We ran HSE03 on the (010) surface of NbRh (P21/m) (11.4 Å film) (remark: doubtful: it includes the strain energy of another functional's geometry) and found that its γ_surf is 2.5 J m-2.
We ran HSE12s on a (101)-oriented Ti4VGe3 surface (No. 140) (film thickness 8.8 Å) (remark: doubtful: it includes the strain energy of another functional's geometry) and found that its γ_surf is 2.1 J m-2.